DFT results

When the reaction RuF5* → RuF4* + F* on Ru(0001) precovered with 15.7 Zn per nm² (1.02 nm² cell) is calculated with r2SCAN+rVV10//rev-vdW-DF2 (remark: the same calculation in rev-vdW-DF2 missed its lab check on clean surfaces' barriers), the transition-state energy referenced to the vapour-phase reactant is -3.17 eV and the transition-state energy relative to that on the clean surface, both referenced to the gas phase is 1.35 eV.
When the reaction HCOOH* → HCOO* + H* on Ir(211) precovered with 1.6 (MeCp) per nm² (1.82 nm² cell) is calculated with optB88-vdW//rev-vdW-DF2 (remark: the same calculation in rev-vdW-DF2 missed its lab check on clean surfaces' barriers; any barrier to entering the layer is left out), the transition-state energy referenced to the vapour-phase reactant is -0.94 eV.
We ran RPBE//rev-vdW-DF2 on the reaction MoH2Cp2* → MoHCp2* + H* on Mo(110) (remark: it probably has a faster way to split) and found that its transition-state energy referenced to the vapour-phase reactant is -2.19 eV.
When the reaction Rh(CH2CHCH2)3* → Rh(CH2CHCH2)2(CH2CHCH)* + H* on Rh(211) precovered with 11.2 H per nm² (1.78 nm² cell) is calculated with optB88-vdW//rev-vdW-DF2 (remark: the same calculation in rev-vdW-DF2 missed its lab check on clean surfaces' barriers; any barrier to entering the layer is left out; only an estimate, as no saddle converged), the transition-state energy referenced to the vapour-phase reactant is -1.99 eV.